{"compound": "B on C's site with added H near the interface of SiO2 on 4H-SiC(11-20)", "system": "2.2 Å into the 4H-SiC from interface 1", "method": "TASK", "remark": "one site in one model; one charge is only metastable; the passivant doesn't stay bonded at the defect; the same calculation in HSE06 missed its lab check", "thermodynamic transition level ε(-1/-2) relative to the 4H-SiC valence band maximum [eV]": 3.29}